Compound & Space group & Functional & Result \\
\hline
LaScSb & P4/nmm & r2SCAN+rVV10 & DOS at E$_F$ with SOC 0.60 per eV per atom \\
tetragonal RbAg$_2$PS$_4$ & I-42m, tetragonal & r2SCAN+rVV10 & in-plane electron effective mass m*$_{ab}$ 0.24 mₑ; m$_e$*[001] 0.33 mₑ \\
WPt6Ga & P4/mmm & DFT-r2SCAN & theoretical band-gap energy 0.00 eV \\
orthorhombic HfTaAs & Pnma, orthorhombic & DFT-r2SCAN & mean Bader basin volume V$_{Bader}$ of Hf 15.1 Å3; mean Bader basin volume V$_{Bader}$ of Ta 17.7 Å3; mean Bader basin volume V$_{Bader}$ of As 20.5 Å3 \\
cubic Ba$_2$NpVO$_6$ & Fm-3m, cubic & DFT-r2SCAN & theoretical minimum direct energy gap 0.57 eV \\
tetragonal Sc$_4$MnRu$_3$ & I4/mmm, tetragonal & DFT-r2SCAN & worst-axis ρ$_{0λ}$ 21.2 ×10⁻¹⁶ Ω m² \\
rhombohedral Ti$_8$TaNb$_6$ & R-3, rhombohedral & DFT-r2SCAN & E$_{form}$ 0.08 eV per atom \\
monoclinic Sc$_3$MgO & Cm, monoclinic & DFT-r2SCAN & average partial charge on scandium by Bader partitioning 0.70 e; average partial charge on magnesium by Bader partitioning -0.26 e; average partial charge on oxygen by Bader partitioning -1.62 e \\
monoclinic VMoO$_5$ & Cm, monoclinic & r2SCAN+U & average partial charge on vanadium by Bader partitioning 2.19 e; average partial charge on molybdenum by Bader partitioning 2.88 e; average partial charge on oxygen by Bader partitioning -1.01 e \\
triclinic Li$_2$AgNpCl$_8$ & P-1, triclinic & r2SCAN+rVV10 & E$_{form}$ -1.74 eV per atom \\
orthorhombic Pm$_2$GaSbO$_7$ & Imma, orthorhombic & DFT-r2SCAN & m$_e$* 0.37 mₑ \\
cubic Mo$_3$CoPtN & P2$_1$3, cubic & DFT-r2SCAN & shortest Mo–N distance 2.10 angstrom; shortest Co–Pt distance 2.52 angstrom \\